First-principles data

formula	symmetry	system	functional	result
wurtzite GaP	P63mc	+1.5% biaxial strain in the (10-10) plane	DFT-PBEsol	energy relative to the unstrained cell 5.112 meV/atom; mean in-plane stress, positive in tension 2.661 GPa
Bi1 Cl1 Zn1	Cmcm	-	r2SCAN+D3(BJ)	volume 28.0 Å³/atom